DFT results

- amorphous indium gallium zinc oxide with an atomic ratio of In:Ga:Zn = 2:1:1, In atom (bonded to 6 O at 2.19 to 2.27 Å), defect-free quenched configuration #3: HSE06 on r²SCAN geometries (remark: such values missed their lab check, which had only other elements; a learned potential made the glass) C_Q(¹¹⁵In) -116 MHz
- first transition state in the aqueous cleavage of the Si-N bond of Si(NHSiH3)2(OH)-NHSiH3 (a cluster model of silicon nitride) by water (helped by NH4⁺), 3 further explicit waters, etchant at 1 mol/L, associative path; at this point: Si-O forms and H transfer: B3LYP-D4/C-PCM Si–N distance to the leaving group 1.710 Å, modulus of the imaginary frequency ωi 86 cm-1, bond-forming Si–O distance 2.357 Å, bond angle between the attacking and departing groups 86 deg
- gaseous CF3CH=CHF⁺, doublet, cation of: (E)-1,3,3,3-tetrafluoropropene: ωB97X-D3(BJ) ZPE 1.344 eV
- Ga₀.₇₅Sc₀.₂₅N in the NaCl (B1) structure containing 8.33% lanthanum on the metal sites, no applied stress, one SQS realization with cell contents Ga₃₂Sc₁₂La₄N₄₈: DFT (LDA) (remark: not checked against measurements) unit-cell edge length a 4.421 Å
- bare Pt(111) surface, reaction RuCpEt(CO)2 → C9H9O2Ru* + H* (by C-H scission; RuCpEt(CO)2 = dicarbonyl(cyclopentadienyl)(ethyl)ruthenium), supercell area 1.07 nm², p_gas = 10 Pa: transition-state theory on rev-vdW-DF2//r²SCAN+rVV10 (remark: this method missed its lab check on sticking probabilities; its electronic state is in doubt; with estimated vibrations) Arrhenius activation energy Ea with the adsorbed state as initial state, T = 250 °C 0.50 eV, base-10 logarithm of the unimolecular rate constant from the adsorbed state in s⁻¹ at 250 °C 7.6, log10 of the backward rate constant (s⁻¹) at 250 °C 8.0, log10 γ (γ = reaction probability per collision) at 250 °C 0.0
- dissociative electron ionisation of an isolated AcOH molecule giving neutral CH₂C(O)OH, H⁺ and 2 outgoing electrons, parent molecule: acetic acid: PBE0-D3(BJ)//ωB97X-D3(BJ) thermochemical threshold at 0 K 17.68 eV
- hydroxylated α-Al2O3(0001), with 15.3 bridging OH per nm², loss peak (mostly the O-H stretch of weakly hydrogen-bonded OH bonded to two Al) in the infrared difference spectrum (after less before, reacting groups only, field normal to the surface, 20 cm-1 line width) of the step O-H* + O-HfCl3* → (O)2HfCl2* + HCl (earlier: HfCl4 binds at O-H and loses Cl as HCl), 1.4 nm² cell: r²SCAN+rVV10 (remark: such values missed their lab check in r2SCAN+rVV10; the product may have lower forms) harmonic frequency 3734 cm-1
- gaseous MgMe2, name: dimethylmagnesium: binary-encounter-Bethe (BEB) theory on Hartree-Fock orbitals with an ωB97M-V threshold (remark: not checked against measurements) Maxwellian electron-impact ionization rate coefficient at Te = 2 eV 4.3e-16 m³/s, Maxwellian electron-impact ionization rate coefficient at Te = 3 eV 3e-15 m³/s, Maxwellian electron-impact ionization rate coefficient at Te = 5 eV 1.7e-14 m³/s, Maxwellian electron-impact ionization rate coefficient at Te = 10 eV 7.7e-14 m³/s
- amorphous HfO₂ surface bearing 6.7 OH groups per nm², reaction O-H* + Hf(NMe2)4 → O-Hf(NMe2)3* + HNMe2 (Hf(NMe2)4 = tetrakis(dimethylamido)hafnium) at a full inhibitor layer of aniline (bound by aniline + OH* → C6H6N* + H2O; 4.2 per nm²), less one molecule per cell,, 1.19 nm² supercell: ωB97M-V//r²SCAN+rVV10 (remark: not checked against measurements; a surface atom is drawn up, over an unknown barrier; one patch of a glass that a learned potential made) adsorbed-product state energy with respect to the isolated reactants -0.99 eV, overall reaction energy, separated reactants to separated products -0.22 eV
- atomic H adsorbed on fluorinated anatase TiO2(101), with 5.2 terminal F and 5.2 bridging F per nm², θ = 0.86 nm⁻²: r²SCAN+rVV10 (remark: a self-trapped state could be lower; the gap nearly closes, so it's sensitive to the cell and method) E_def,surf 1.70 eV, interaction term of the adsorption energy, with adsorbate and surface in their deformed geometries -3.93 eV, nonlocal dispersion contribution to the adsorption energy -0.01 eV, zero-point vibrational energy difference upon adsorption 0.32 eV, harmonic wavenumber of the highest-frequency adsorbate mode 3510 cm-1
- gas-phase dissociation SeH(OMe) → SeH + OCH3: CCSD(T)//ωB97X-D3(BJ) (remark: not checked against measurements) BDE(0 K) 2.18 eV
- C DB with three Si nearest neighbours near the interface of SiO₂/4H-SiC, polar faces, 0.8 Å into the 4H-SiC from interface 2, the C face, (000-1), of 4H-SiC against SiO2, total charge 0, reaction: among the atoms of C• + HCl, a step that breaks Cl-H and forms Si-Cl and O-H: RPBE (remark: one path at one site in one model; not checked against measurements) reaction energy ΔEr (EFS − EIS) 1.45 eV
- hydrogenated amorphous silicon carbonitride (a-SiCN:H, 39 at.% H, Si₃₆N₂₂C₂₈H₅₄ cell), one HF molecule, closest guest–host pair H···N at 1.97 Å, in one cell's bottleneck centred 1.35 Å from the nearest atom of the glass without the guest: r²SCAN on r²SCAN+rVV10 geometries (remark: not checked against measurements; the glass is a bond-switching model; for the intact gas, which may also react with the glass; what the saddle joins is unconfirmed; the barrier is only a lower bound for its path; a lower path may be missing) overall permeation barrier along the optimal minimum-energy path (MEP) through the glass, referenced to the isolated gas species 0.61 eV, Ea for diffusion (highest transition state on the easiest route through the glass vs. the most stable site) 1.34 eV
- SiI₃N(C(CH₃)(NCH(CH₃)₂))(CH(CH₃)₂)* → SiI₂N(C(CH₃)(NCH(CH₃)₂))(CH(CH₃)₂)* + I* on Si-terminated NiSi₂(111): r²SCAN+rVV10//rev-vdW-DF2 (remark: the same calculation in rev-vdW-DF2 missed its lab check; the barrier may be too low, as DFT didn't follow the whole path) transition-state energy referenced to the vapour-phase reactant 0.05 eV
- cerium-doped Hf₀.₅Zr₀.₅O₂ in the polar Pca2_1 phase, Ce on 12.5% of cation sites, (001) film, +2% biaxial strain, one Hf₁₄Zr₁₄Ce₄O₆₄ SQS: r²SCAN+rVV10 (remark: not checked against measurements) direction-averaged clamped-strain static permittivity 28.1, low-frequency dielectric constant along the growth direction at constant strain 29.8, mean optical dielectric constant 5.17, static relative permittivity εr along the long axis a at constant strain 23.4, εb at fixed strain (static) 31.2, static relative permittivity εr along the polar c-axis at constant strain 29.8
- reaction Rh(Me-amd)(CO)2(g) + 5/4 O2(g) → Rh(s) + 2 HCN(g) + 3 CO(g) + CH4(g) + 3/2 H2O(g), Me-amd: N,N'-dimethylacetamidinate: ωB97M(2) with measured sublimation enthalpies (remark: the same calculation in ωB97M-V missed its lab check) ΔH(298 K) of reaction -2.54 eV